{"formula": "iridium cobalt nickel silicide IrCo₂NiSi₄", "sg": "Pmmm, #47", "xc": "PET-OMat-S (machine-learned potential)", "remark": "without LO-TO splitting", "ω_max(Γ) [cm^-1]": 350}
{"formula": "NbWGe2Si2", "sg": "C2/m", "case": "at 5 GPa", "xc": "DFT-PBEsol", "average DOS within approximately ±0.2 eV of the Fermi level [states/eV per atom]": 0.253}
{"formula": "V₅C₄N", "sg": "R3̄m, #166", "xc": "DFT-HSE06", "enthalpy of formation [eV/atom]": -0.65}
{"formula": "In2Pb3S3Te3", "sg": "R3m", "xc": "r²SCAN+rVV10", "D_calc [g cm⁻³]": 6.933, "mean nearest-neighbour distance [Å]": 2.832, "lattice parameter along the a axis [Å]": 4.170, "cell parameter along the c axis [Å]": 63.47, "average distance from the Pb site to its 3 nearest neighbors [Å]": 2.823}
{"formula": "C6H10F6N2Si", "sg": "P2/c", "case": "at 2 GPa", "xc": "DD-r²SCANH", "calculated lowest direct band-gap energy E_dir [eV]": 7.448}
{"formula": "Fr₄Mg₂TeSe₃", "sg": "Cm, #8", "xc": "PET-MAD-S 1.6 (machine-learned potential)", "remark": "without LO-TO splitting", "ω_max(Γ) [cm^-1]": 314}
{"formula": "Sc2InN", "sg": "R-3m", "xc": "MACE-MPA-0 (machine-learned potential)", "enthalpy of formation [eV/atom]": -1.20}
{"formula": "platinum vanadium tin sulfide PtV₂SnS₈", "sg": "P2/m, #10", "xc": "BEEF-vdW", "remark": "doubtful: it relaxed to a cell whose proportions differ from the given one's by over 8%", "V/N [Å³/atom]": 21.7}